DFT results

titanium monosilicide (TiSi) [Cmmm, orthorhombic], (010)-oriented surface, t<sub>film</sub> = 6.2 Å
functional: DFT (PBE)
density of states within about 0.2 eV of the Fermi energy: 0.732 states/eV per atom

rock-salt LaSe [Fm-3m], (001) surface, 9.2 Å film
functional: DFT (PBE)
density of states within about 0.2 eV of the Fermi energy: 0.514 states/eV per atom

Li2AuGa [F-43m]
functional: AM05
density of states within about 0.2 eV of the Fermi energy: 0.292 states/eV per atom
mean Fermi velocity ⟨v<sub>F</sub>⟩: 10.51 10⁵ m/s

β-manganese(IV) oxide, (001)-oriented surface, t<sub>film</sub> = 7.1 Å
functional: DFT (PBEsol)
remark: not the ground state
density of states within about 0.2 eV of the Fermi energy: 0.576 states/eV per atom
spin polarization near the Fermi level: 38.22 %
largest on-site spin moment: 2.633 μB